DFT results

compound  space group  case  experiment  functional  remark  result
In2PbICl5  P1  -  -  DFT (PBEsol)  -  mean clamped-ion dielectric constant 4.480; mean long-wavelength refractive index 2.117
rhombohedral Ba$_2$SrNb$_2$O$_8$  R-3m, rhombohedral  lattice fixed to that of Ba$_2$SrV$_2$O$_8$  -  r2SCAN+D3(BJ)  -  mean clamped-ion dielectric constant 3.729; mean long-wavelength refractive index 1.931; optical anisotropy Δn (n$_e$ − n$_o$) 0.044
rhombohedral BaSrPBr  R3m, rhombohedral  -  -  DFT (PBEsol)  doubtful  mean clamped-ion dielectric constant 5.855; mean long-wavelength refractive index 2.420
orthorhombic Ba$_2$SrCaTe$_4$  Cmmm, orthorhombic  -  -  PBEsol+D3(BJ)-ATM  -  mean clamped-ion dielectric constant 6.650; mean long-wavelength refractive index 2.579
monoclinic PbCO$_2$Cl  C2/m, monoclinic  (010)-plane biaxial strain: -1%  -  SOGGA  -  mean clamped-ion dielectric constant 4.725; mean long-wavelength refractive index 2.174
orthorhombic SrO$_3$  Aea2, orthorhombic  at 15 GPa  -  r2SCAN+D4  -  mean clamped-ion dielectric constant 3.104; mean long-wavelength refractive index 1.762
rhombohedral Mg$_2$Cd$_3$SeTe$_4$  R3m, rhombohedral  -  -  DFT (PBEsol)  doubtful  mean clamped-ion dielectric constant 7.399; mean long-wavelength refractive index 2.720
rhombohedral CdIn$_2$SiO$_6$  R3, rhombohedral  -  -  r2SCAN+D3(BJ)  -  mean clamped-ion dielectric constant 4.192; mean long-wavelength refractive index 2.047; optical anisotropy Δn (n$_e$ − n$_o$) -0.055
LuYO3  P21/m  -  -  N12  -  mean clamped-ion dielectric constant 3.617; mean long-wavelength refractive index 1.902
tetragonal SrClBr  P4/nmm, tetragonal  -  -  DFT (PBEsol)  -  mean clamped-ion dielectric constant 3.237; mean long-wavelength refractive index 1.799; optical anisotropy Δn (n$_e$ − n$_o$) -0.011
tetragonal HgAg$_2$SiS$_4$  I-42m, tetragonal  -  -  DFT (PBEsol)  doubtful  mean clamped-ion dielectric constant 8.450; mean long-wavelength refractive index 2.907
Al2BP2As  P3m1  -  -  DFT (LDA)  doubtful  mean clamped-ion dielectric constant 9.676; mean long-wavelength refractive index 3.111
tetragonal Cs$_3$KS$_2$  P-4m2, tetragonal  -  -  DFT (PBEsol)  -  mean clamped-ion dielectric constant 3.555; mean long-wavelength refractive index 1.885; optical anisotropy Δn (n$_e$ − n$_o$) 0.001
rhombohedral Al$_2$CO (aluminum monoxycarbide)  R-3m, rhombohedral  -  Al2CO (hexagonal, P63mc): refractive index 2.16 (at 589 nm, along c)  DFT (PBEsol)  doubtful  mean clamped-ion dielectric constant 6.087; directionally averaged lattice thermal conductivity κ$_L$ at room temperature 15.20 W m⁻¹ K⁻¹; phonon thermal conductivity perpendicular to the c-axis at room temperature 15.90 W m⁻¹ K⁻¹; lattice thermal conductivity in the c direction at room temperature 13.81 W m⁻¹ K⁻¹; average κ$_L$ at room temperature (isotopically pure) 15.21 W m⁻¹ K⁻¹; mean long-wavelength refractive index 2.467
orthorhombic Al$_3$BP$_3$As  Pmm2, orthorhombic  (001)-plane biaxial strain: -1.5%  -  DFT (PBEsol)  doubtful  mean clamped-ion dielectric constant 9.844; mean long-wavelength refractive index 3.138
orthorhombic barium disilicide  Pnma, orthorhombic  ε_[001] = +1.5%, uniaxial  -  DFT (PBEsol)  doubtful  mean clamped-ion dielectric constant 13.84; mean long-wavelength refractive index 3.720